Task: estimate the PBEsol on HSE06 geometries result for a hydrogen interstitial defect adjacent to silicon-site titanium (H_i–Ti_Si) in β-Si3N4 (P63/m) (charge 0, spin 1/2, about Cs symmetry, nucleus: N with 2 Si at 1.67 Å and 1 Ti at 1.91 Å, 1.91 Å from the atom with the most spin).
Answer: isotropic part of the nitrogen-14 hyperfine tensor -4.54 MHz, nitrogen-14 anisotropic hyperfine parameter (A∥ − a)/2 1.13 MHz, ¹⁴N nuclear quadrupole coupling constant 1.02 MHz and integrated spin magnetization in the atom's Voronoi volume 0.025 electrons